Simulation summary

formula & symmetry & system & theory & net magnetic moment μ [μ_B/atom] \\
\hline
hexagonal FeCo4Pt (10-10) surface & P6/mmm, #191 & thickness t = 13.8 Å & DFT-PBEsol & 1.65 \\
monoclinic Co8Pt3 (100) surface & C2/m, #12 & thickness t = 11.7 Å & vdW-DF2 & 1.36 \\
ZnVO3 & Pnma & (100) surface, 5.1 Å film & DFT-r2SCAN & 0.20 \\
tetragonal UCoP2 (100) surface & P4/nmm, #129 & thickness t = 5.5 Å & DFT-PBEsol & 0.44 \\
rhombohedral La2CoAlO6 (11-20) surface & R-3, #148 & thickness t = 5.4 Å & DFT-r2SCAN & 0.40 \\
rhombohedral CoNiCu3 & R3m, #160 & - & DFT-HSE06 & 0.56 \\
monoclinic NbMoAl6 (010) surface & C2/m, #12 & thickness t = 3.9 Å & DFT-PBEsol & 0.00 \\
monoclinic Co3RhNi4Cu6 & Pm, #6 & - & DFT-PBEsol & 0.55 \\
tetragonal WCo2Ni & I-4m2, #119 & - & DFT-HSE06 & 0.74 \\
rhombohedral NiGaF6 (10-10) surface & R-3, #148 & thickness t = 5.6 Å & DFT-HSE06 & 0.25 \\
orthorhombic VAlF5 (001) surface & Immm, #71 & thickness t = 11.3 Å & DFT-HSE06 & 0.43 \\
monoclinic Co5Ni2 (001) surface & C2/m, #12 & thickness t = 10.8 Å & vdW-DF2 & 1.37 \\
hexagonal Y2Fe3Al (10-10) surface & P63/mmc, #194 & thickness t = 4.5 Å & DFT-r2SCAN & 1.06 \\
U2PtC2 & I4/mmm & (110) surface, 4.9 Å film & r2SCAN+SOC & 0.73 \\
orthorhombic CrGaSe3 & Cmc21, #36 & - & DFT (LDA) & 0.60 \\
monoclinic Co5Pt2 (001) surface & C2/m, #12 & thickness t = 11.4 Å & DFT-HSE06 & 1.61 \\